Computed values

Calculations on Zn₂BeO₃ (zinc beryllium oxide) [No. 44] with r²SCAN yield a field gradient Vzz (Zn) of -2.05 ×10²¹ V/m², a field gradient's asymmetry (Zn) of 0.98, a quadrupole coupling size (Zn) of 6.06 MHz, a highest NQR line (Zn) of 1.61 MHz, a field gradient Vzz (Be) of -0.20 ×10²¹ V/m² and a field gradient's asymmetry (Be) of 0.56. With r²SCAN, we obtain for Sr₂Y₂Cu₂O₇ (strontium yttrium copper oxide) [No. 46] a mean spins with what they induce (Cu) of 0.63 μB. Calculations on C₂₀H₁₄I₂N₄O₂ [No. 2] with r²SCAN+rVV10 yield an electrons per atom (filled shells, C 2p) of 2.7, a band centre from the valence band top (filled shells, C 2p) of -5.39 eV, an electrons per atom (filled shells, H 1s) of 0.7, a band centre from the valence band top (filled shells, H 1s) of -6.75 eV, an electrons per atom (filled shells, O 2p) of 4.7 and a band centre from the valence band top (filled shells, O 2p) of -4.17 eV. Calculations on Rh₆ZnGa₅ intermetallic [No. 65] with r²SCAN yield an elastic constant (C11) of 339 GPa, an elastic constant (C12) of 146 GPa, an elastic constant (C13) of 153 GPa, an elastic constant (C22) of 338 GPa, an elastic constant (C23) of 152 GPa and an elastic constant (C33) of 329 GPa.